DFT results

Crystal	Symmetry	System	Method	Remark	Result
monoclinic (P21/c) Hf0.5Zr0.5O2 with Gd on 6.25% of the cation sites and compensating vacancies on 1.56% of the O sites	-	clamped to the polar phase's (111) plane at +2% biaxial strain, in its own lowest orientation, one quasi-random Hf15Zr15Gd2O63 cell	HSE06 on r2SCAN+rVV10 geometries	not checked against measurements	film energy relative to the polar orthorhombic phase (Pca2_1) film 4.3 meV per formula unit
beta-silicon nitride	-	P replacing N, charge +2, on the N site with 3 Si at 1.73 Å, atom: P with 1 N at 1.85 Å and 3 Si at 2.19 Å, part of the defect	HSE06 ΔSCF on r2SCAN geometries	such values missed their lab check, which had only other elements	P 2p core-level shift with respect to P_Si in the +1 charge state -2.99 eV
anatase TiO2 with 4 Ga for Ti and 4 Ta for Ti in 8 formula units	-	lowest arrangement found, stress-free, space group P2/c, the ideal anatase cell's axes a ≤ b	r2SCAN+rVV10	not checked against measurements	lattice parameter a 3.817 angstrom; unit cell parameter b 3.817 angstrom; unit cell parameter c 9.912 angstrom; V per formula unit 36.10 Å³; largest deviation of α, β or γ from 90° 0.1 °
atomic I adsorbed on Si-terminated C49-TiSi2(021) (axes a < c < b)	-	-	rev-vdW-DF2	-	ΔZPVE on adsorption 0.02 eV; net atoms-in-molecules (AIM) charge of the adsorbate -0.43 e; ΔΦ (after minus before adsorption) at one adsorbate per 1.36 nm² -0.16 eV; maximum harmonic vibrational wavenumber of the adsorbate 128 cm^-1
α-beryllium oxide	-	S replacing O, neutral, averaged over directions	HSE06 (partly with r2SCAN force constants) + T-matrix and Boltzmann transport	the same calculation in r2SCAN missed its lab check	n_defect for a 10% reduction in κ_L at 300 K 1.2e+19 cm^-3; n_defect for a 50% reduction in κ_L at 300 K 1.6e+20 cm^-3
reaction Ru(cyclo[CCHCHCHCHCH])(chd)* → Ru(chd)* + cyclo[CCHCHCHCHCH]* on Al-terminated RuAl(100)	-	chd: 1,3-cyclohexadiene	optB88-vdW//rev-vdW-DF2	this method puts whole depositions too far uphill	reaction energy E_rxn, non-interacting separate adsorbates 0.17 eV
AlB2	P6/mmm	-	r2SCAN + spin-orbit coupling	not checked against measurements	ρ₀λ product along a (constant mean free path approximation) 11.2 ×10⁻¹⁶ Ω m²; resistivity–mean free path product for transport along c, constant-λ approximation 6.73 ×10⁻¹⁶ Ω m²; ρλ averaged over directions at constant λ 9.16 ×10⁻¹⁶ Ω m²
the reaction Al(acac)* → Al* + acac* on Al/Ni-terminated NiAl(110)	-	acac: acetylacetonate	r2SCAN+rVV10//rev-vdW-DF2	the same calculation in rev-vdW-DF2 missed its lab check	forward barrier E_a,fwd, referenced to the adsorbed reactant 2.07 eV